Calculated properties

According to PET-OMat-S (machine-learned potential), tetragonal GaZn3Pt4 (I4/mmm) has an elastic constant C44 of 64.67 GPa, a Poisson's ratio (Hill average) of 0.339, a longitudinal speed of sound in a polycrystal of 4.174 km/s, a transverse speed of sound in a polycrystal of 2.059 km/s and an elastic Debye temperature of 280.8 K.
According to r2SCAN+SOC, Mg3Y4Bi (R-3m) has a density of states within about 0.2 eV of the Fermi level of 0.706 states/eV per atom.
At the PBEsol level, orthorhombic Sn2HfSiO8 (001) (Immm) (10.0 Å film) shows a surface energy of 1.1 J/m2.
According to PBEsol, tetragonal FeMnBaP2 (100) (I-4m2) (3.8 Å film) has a work function of 4.0 eV.